DFT results

- amorphous HfO2 with 6.7 F per nm², surface Hf atom (bonded to 5 O and F, and to O of the adsorbate; 3.9 Å below the adsorbate-free surface's top heavy atom; one of 2 alike) beside adsorbed atomic O, coverage 0.84 per nm²: r²SCAN ΔSCF on r²SCAN+rVV10 geometries (remark: its lab check passed, but had no case like this; one small patch, and a learned potential made the glass; the surface is metastable, as it has a lower form; its calibration, in a metal, may not carry over; a bond of the surface opens; less sure for a transition metal in a compound) core-level Hf 4f7/2 binding energy (from the vacuum level of the adsorbate-free surface, calibrated to one measured line) 22.37 eV